DFT results

With r²SCAN with HSE06 band edges, we obtain for interstitial B in Si2ON2 in Cmc21 (remark: a lower state may be missing; the host's gap may be too narrow) an ε(2+/+) − Ev of 1.98 eV, an Ec − ε(2+/+) of 4.63 eV, an ε(+/0) − Ev of 2.28 eV, an Ec − ε(+/0) of 4.33 eV, an ε(0/−) − Ev of 3.39 eV and an Ec − ε(0/−) of 3.23 eV.
Calculations on the gas-phase dissociative electron attachment e⁻ + Bi(NH2) → Bi⁻ + NH2 with ωB97M-V//ωB97X-D3(BJ) (remark: not checked against measurements) yield a thermochemical threshold at 0 K of 0.93 eV.
Calculations on S bound to a monovacancy in Ir in Fm-3m (vacancies in equilibrium, under 1 bar of S2, if no compound forms) with r²SCAN (remark: not checked against measurements) yield a log10 of the sulfur solubility (atoms per host atom) at 100 °C of -29.7, a log10 of the sulfur solubility (atoms per host atom) at 400 °C of -18.1 and a log10 of the sulfur solubility (atoms per host atom) at 800 °C of -12.7.
Calculations on the model's 7 O atoms bonded to three In and one Hf in the amorphous In2O3 in a stack of amorphous HfO2/amorphous In2O3 heterostructure with PBEsol on HSE06 geometries (remark: atoms' shifts narrowly missed their lab check; one small model of the interface) yield an average O 1s binding-energy shift in the initial-state approximation, referenced to the mean of the oxygen atoms inside the amorphous In2O3 of -0.10 eV, a minimum initial-state O 1s core-level shift relative to the mean line inside the amorphous In2O3 of -0.50 eV and an O 1s ΔBE_max (initial state, vs. a-In2O3 interior mean) of 0.46 eV.
With r²SCAN, we obtain for interstitial B in alpha-quartz SiO2 in P3221 (charge -1, C1 symmetry, atom: the defect's B, with 1 O and 2 Si as neighbours) an ωE (stiffest axis, all other atoms clamped) of 1143 1/cm, a single-atom vibrational frequency along the axis of intermediate stiffness with all other atoms frozen of 836 1/cm and a single-atom vibrational frequency in the softest direction with all other atoms frozen of 477 1/cm.
With rev-vdW-DF2//r²SCAN+rVV10, we obtain for the reaction P(SiH3)3(g) + Cl* → P(SiH3)2* + SiH3Cl(g) (exchange with a surface group; the two bonds swap partners) at a surface Ge atom on Cl-covered Ge(110) (1.36 nm² cell) (remark: not checked against measurements; includes a rearrangement after desorption; includes the strain of a crowded layer) an overall barrier height, largest energy difference between any state and a later, higher one, counting desorption of 2.11 eV.
Calculations on MoCl5 adsorbed on a full inhibitor layer of pyridine (bound by pyridine → C5H4N* + ½ H2; 4.5 per nm²), less one molecule per cell, on bare TiN(100) slab (1.78 nm² cell, gas at 10 Pa) with transition-state theory on r²SCAN+rVV10 (remark: not checked against measurements; with estimated vibrations) yield a log10 θ_mol,eq (fractional, non-reactive) at 400 °C of 0.0.
With r²SCAN+rVV10, we obtain for wurtzite Al0.75Sc0.25N:Si with 6.25% cation-site substitution and 2.08% of cation sites vacant for charge compensation ((0001) film at -3% biaxial strain, one quasi-random Al32Sc12Si3N48 cell) an effective coordination number of Al of 3.9, an average bond length lav of Al of 1.874 Å, an effective coordination number of Sc of 4.0, an average bond length lav of Sc of 2.049 Å, an effective coordination number of Si of 3.9 and an average bond length lav of Si of 1.755 Å.
With LAK on r²SCAN geometries, we obtain for an O atom (bonded to 2 Ga and 1 Zn; to 3 Ga without the defect; 2.78 Å from the defect) at an O vacancy (charge +2; the missing O was bonded to 2 Ga and 1 Zn; nearest metals Zn at 2.1 Å, Ga at 2.7 Å, Ga at 2.9 Å, Ga at 3.3 Å and Ga at 3.3 Å) in a-InGaZnO (In:Ga:Zn = 1:2:1) (remark: such values missed their lab check; a learned potential made the glass; includes a lasting rearrangement of the glass) a C_Q(¹⁷O) of 3.76 MHz.
With r²SCAN+rVV10, we obtain for HNMe2 adsorbed on amorphous Al2O3 with 7.2 F per nm² (coverage 0.90 per nm², intact) (remark: one small patch, and a learned potential made the glass; the surface is metastable, as it has a lower form) a shortest bond from adsorbate N to surface Al of 2.01 Å, a largest Δd(C-N) on adsorption of 0.037 Å and a largest Δd(C-H) on adsorption of -0.011 Å.
With HSE06 on r²SCAN geometries, we obtain for an O atom (bonded to 1 Ga and 3 Zn at 1.89 to 2.05 Å) in gallium zinc oxide (amorphous, 1 Ga per 1 Zn) (defect-free, quenched sample 1) (remark: such values missed their lab check; a learned potential made the glass) a C_Q(¹⁷O) of 2.56 MHz.
With ωB97M-V//ωB97X-D3(BJ), we obtain for the fragmentation of gaseous SiCl2(PH3)⁺ to SiCl(PH3)⁺ and a neutral Cl atom (remark: not checked against measurements) a dissociation energy D_0 of 2.77 eV.